TaW2N3 (P63mc) was studied in vdW-DF-cx, where its theoretical energy gap equals 0.00 eV.
Within vdW-DF3-opt2, Na2 Rb1 Se4 Ta1 (I-42m) (external pressure of 8 GPa) is found to have a theoretical energy gap of 1.85 eV.
Within WC, Cl2 Hf1 I4 Rb2 (C2/m) (under uniaxial strain of +1% in the [100] direction, other dimensions fixed) is found to have a theoretical energy gap of 2.31 eV.
Within PBE0, As1 In4 P3 (Amm2) is found to have a theoretical energy gap of 1.72 eV.
Cd2 S3 Sr1 (Immm) was studied in SOGGA11, where its theoretical energy gap equals 1.39 eV.
Within rVV10, TlSnBr3 (R-3) (on the lattice of TlSnCl3) is found to have a theoretical energy gap of 2.18 eV.
Ir1 Pt4 (I4/m) (+1% strain applied along the [110] axis) was studied in DFT (PBEsol), where its theoretical energy gap equals 0.00 eV.
Hg3 Mn5 S8 (P3m1) was studied in TPSS (remark: not the ground state), where its theoretical energy gap equals 0.00 eV.
Ba2 O6 Se1 Zn1 (Fm-3m) was studied in HSEsol+SOC, where its theoretical energy gap equals 1.36 eV.
Within DD-r²SCANH, Ba1 Mg2 O8 P2 (P-3) is found to have a theoretical energy gap of 9.06 eV.
Within DFT (PBEsol), C1 Ge5 Si6 (C2) (remark: doubtful: the gap is so narrow that the bands may be crossed or inverted) is found to have a theoretical energy gap of 0.07 eV.
Within DFT (r2SCAN), Cd5 Mn3 Se4 Te4 (R3m) (same cell size and shape as Cd₅Zn₃Se₄Te₄) is found to have a theoretical energy gap of 0.23 eV.